{"compound": "HfZrSi4", "space_group": "Amm2", "system": "on the lattice of HfTiSi4", "method": "DFT-PBE", "mean distance to the nearest neighbour [Å]": 2.532, "mean distance from the Zr site to its 10 nearest neighbours [Å]": 2.742}
{"compound": "Co₆MgGe₆", "space_group": "P6/mmm, no. 191", "system": "uniaxially strained by +3.6% along [11-20], zero transverse strain", "method": "DFT-r2SCAN", "mean distance to the nearest neighbour [Å]": 2.424, "shortest distance from Mg to its first shell of neighbours [Å]": 2.566, "longest distance from Mg to its first shell of neighbours [Å]": 3.228}